DFT results

Compound	Space group	Case	Functional	Remark	Result
amorphous multicomponent oxide with In, Ga and Zn cations in a mole ratio of 1:4:1	-	O atom (bonded to 1 In, 1 Ga and 1 Zn; 3.01 Å from the defect) at interstitial H (charge -1; as H on metal; nearest metals Zn at 1.7 Å, In at 1.8 Å, Ga at 2.8 Å, Ga at 2.9 Å and Ga at 3.4 Å)	r2SCAN	not checked against measurements; a learned potential made the glass; usually not the lowest form at this charge; without the cell's charged background, about 0.2 eV higher per unit of positive charge; with the core hole its sign may differ	ΔE_B(O 1s, initial state) with respect to the pristine-film O average -0.28 eV; initial-state O 1s core-level binding energy shift relative to the same atom in the defect-free structure -0.06 eV
complex of one arsenic vacancy and 2 hydrogen atoms near the interface of Al2O3 on the cation-terminated In0.5Ga0.5As(001) surface	-	interface 1 (cation-terminated upper (001) face of In0.5Ga0.5As under Al2O3), 2.0 Å into In0.5Ga0.5As	HSE06	one site in one model; the passivant doesn't stay bonded at the defect; its depth differs with its charge	net spin magnetic moment in charge state +2 1 μ_B; Hirshfeld spin moment of the In atom carrying the most spin, charge state +2 0.26 μ_B
hydroxylated anatase TiO2(001) with 4.7 terminal OH/nm²	-	reaction O-TiI3* + H2O → O-TiI2(OH)* + HI (co-reactant's ligand exchange; following O-H* + TiI4 → O-TiI3* + HI; the grafted Ti is bonded to one O and one OH of the surface), A = 1.28 nm² per surface cell	HSE06-D3(BJ)//r2SCAN+rVV10	r2SCAN+rVV10 missed its lab check on barriers; a higher saddle may lie on the way; the barrier may be largely the molecule's release from another site; the saddle covers only part of the step	forward reaction barrier from the adsorbed state 0.99 eV; apparent activation energy (TS relative to the separated reactants) 0.04 eV; E_a,rev (from an intermediate) 0.56 eV; overall energy barrier including desorption (largest rise from any state to a later one) 1.06 eV
the reaction AlH3(N(CH3)3)* → AlH2(N(CH3)3)* + H* on Al-terminated RuAl(100) precovered with 13.0 F per nm²	-	1.07 nm² cell	harmonic transition-state theory on rev-vdW-DF2	this method missed its lab check on clean surfaces' barriers; the surface itself rearranges; the layer rearranges into a higher form than its reference, and a lower one may exist; no saddle, as the path falls straight to the products; may be too fast, as any rise to the separated fragments isn't counted	log₁₀ of the reaction probability per gas-surface collision at 300 °C, without blocking by the layer 0.0
Ta(NMe2)5 adsorbed on amorphous HfO2 with 6.7 F per nm²	-	coverage 0.84 per nm², intact	r2SCAN+rVV10	one small patch, and a learned potential made the glass; the surface is metastable, as it has a lower form; a bond of the surface opens	adsorbate net charge from Bader analysis 0.18 e; vacuum level shift ΔE_vac due to adsorption -0.93 eV
Si (silicon)	Fd-3m, cubic	Mn dopant on the Si lattice site at the Shockley partial with 90° between its line and Burgers vector, Burgers vector 1/6⟨112⟩, line along ⟨110⟩, glide plane (111), core structure: glide set, with the single-period reconstruction, one defect per 15.4 Å of line	dielectric-dependent r2SCAN hybrid on r2SCAN geometries	the same calculation in r2SCAN missed its lab check	segregation energy to the dislocation for charge state 0, sign chosen so that positive means attraction 1.48 eV
B diffusion along the coincidence interface of Rh(111) with N-terminated TiN(111)	-	matched at 16:13 surface cells, rotated by 13.9°, TiN strained by -0.4% and -0.4%	r2SCAN	this method missed its lab check; an idealized interface	segregation energy, E_seg, with respect to the most stable bulk site in Rh (negative for attraction) -0.16 eV
solid Cd(tmeda)(C8H4F3O2S)2 (C8H4F3O2S has SMILES O=C(C=C([O-])C(F)(F)F)c1cccs1)	-	molecular crystal, space group P21/c, Z = 4 in the primitive cell	rev-vdW-DF2	-	mean Cd–O bond distance 2.297 angstrom; mean Cd–N bond distance 2.418 angstrom; smallest intermolecular O–H separation 2.17 angstrom; smallest intermolecular C–H separation 2.65 angstrom; smallest intermolecular S–F separation 3.17 angstrom; smallest intermolecular Cd–C separation 4.33 angstrom
Si diffusion in fcc Rh (bulk)	-	-	r2SCAN	this method missed its lab check	ΔE_sub of Si relative to the most stable Si state there 0.00 eV; energy of substitutional Si paired with an Rh-site vacancy, relative to the lowest-energy Si state there 1.71 eV
CaF2(111)	-	reaction Ca* + 2 F* + TMEDA(g) → Ca vacancy + CaF2(TMEDA)(g) (TMEDA = tetramethylethylenediamine) at a top Ca atom (originally bonded to 7 F), 1.52 nm² cell	ωB97M-V//r2SCAN+rVV10	not checked against measurements	overall reaction energy per atom removed 4.89 eV
alpha-quartz silica	-	interstitial lithium atom paired with silicon-site magnesium, charge 0, spin 1/2, about C1 symmetry, nucleus: Si with 4 O at 1.59 to 1.67 Å, 1.67 Å from the atom with the most spin	PBEsol on HSE06 geometries	the isotropic part lacks core polarization	isotropic part of the ²⁹Si hyperfine tensor 26.8 MHz; silicon-29 dipolar hyperfine coupling constant (A∥ − A_iso)/2 -0.56 MHz
N on O's site near the interface of SiO2 on Si(001)	-	0.5 Å from interface 2 in a-SiO2, coordinated by 2 Si	HSE06	one site in one model; includes a wider rearrangement of the stack; this method missed its lab check	effective correlation energy U_eff at charge state 0 0.94 eV
interstitial Sn atom in hydrogenated amorphous carbon (a-C:H) containing 36 at.% H	-	charge state 0, averaged over cells	r2SCAN+rVV10 on r2SCAN geometries	not checked against measurements; the glass is a bond-switching model; a lower path may be missing	E_m for migration 10 Å away from the lowest-energy site 2.76 eV
Sn_Si point defect near the Si4O5N2/Si(001) interface	-	1.2 Å into the amorphous Si4O5N2 from interface 2, at a site bonded to 1 N + 3 O, Fermi level at the VBM of Si, against grey Sn and Si	r2SCAN	one site in one model; not checked against measurements	formation energy, charge state -1 5.97 eV
Pt (platinum)	Fm-3m, cubic	under uniaxial tension along [111], all other stress components relaxed	r2SCAN	a lower, probably false magnetic state was set aside; past the first instability in r2SCAN	lowest vibrational frequency of a small supercell strained 5% in tension (rigid translations removed, imaginary shown as negative) 1.49 THz; lowest vibrational frequency of a small supercell strained 7.5% in tension (rigid translations removed, imaginary shown as negative) 1.05 THz; lowest vibrational frequency of a small supercell strained 12.5% in tension (rigid translations removed, imaginary shown as negative) -1.06 THz; lowest vibrational frequency of a small supercell strained 20% in tension (rigid translations removed, imaginary shown as negative) -2.05 THz
amorphous In-Ga-Zn oxide (In:Ga:Zn = 1:1:4)	-	O atom (bonded to 1 In, 1 Ga and 2 Zn; 2.82 Å from the defect) at an O vacancy with one H 2.1 Å away (charge -1; as H on metal; the missing O was bonded to 1 Ga and 2 Zn; the metals nearest to the vacant site are Ga at 1.5 Å, Zn at 1.6 Å, Zn at 1.9 Å, Ga at 3.3 Å and Zn at 3.4 Å)	HSE06 on r2SCAN geometries	such values missed their lab check; a learned potential made the glass; it may ionize in a larger cell; metals trap two of the electrons, and in HSE06 such forms are almost never as stable as charge +1	C_Q(¹⁷O) 3.42 MHz